## monoclinic P21/c Hf0.5Zr0.5O2 with 3.12% cation-site Sr doping and 1.56% of O sites vacant for charge compensation, coherent with the (001) plane of the polar phase at +1% biaxial strain, in its own most stable orientation, one SQS supercell (Zr16Hf15SrO63)
DFT-LDA results
remark: not checked against measurements
total energy difference with respect to the Pca2_1 ferroelectric film: -31.1 meV per formula unit

## HfO2 + 6.25 at.% Er (cation basis), orthorhombic Pbca, antipolar, with 1.56% of O sites empty to balance the dopant charge, coherent with the (001) plane of the polar phase at -2% biaxial strain, in its own most stable orientation, one SQS supercell (Hf30Er2O63)
HSE06 on r²SCAN+rVV10 geometries results
remark: not checked against measurements
total energy difference with respect to the Pca2_1 ferroelectric film: -48.1 meV per formula unit

## Y-doped polar orthorhombic HfO2 (Pca2₁) with Y on 6.25% of cation sites and charge-compensating vacancies on 1.56% of O sites, coherent with the (111) plane of the polar phase at -2% biaxial strain, in its own most stable orientation, one SQS supercell (Hf30Y2O63)
DFT (PBEsol) results
remark: not checked against measurements
total energy difference with respect to the Pca2_1 ferroelectric film: -0.7 meV per formula unit

## ZrO2 + 3.12 at.% Zn (cation basis), orthorhombic Pbca, antipolar, with 1.56% of O sites empty to balance the dopant charge, coherent with the (111) plane of the polar phase at 0% biaxial strain, in its own most stable orientation, one SQS supercell (Zr31ZnO63)
HSE06 on r²SCAN+rVV10 geometries results
remark: not checked against measurements
total energy difference with respect to the Pca2_1 ferroelectric film: -0.9 meV per formula unit

## La-doped polar orthorhombic Hf0.5Zr0.5O2 (Pca2₁) with La on 12.5% of cation sites and charge-compensating vacancies on 3.12% of O sites, coherent with the (001) plane of the polar phase at 0% biaxial strain, in its own most stable orientation, one SQS supercell (Hf14Zr14La4O62)
r²SCAN+rVV10 results
remark: not checked against measurements
total energy difference with respect to the Pca2_1 ferroelectric film: 0.0 meV per formula unit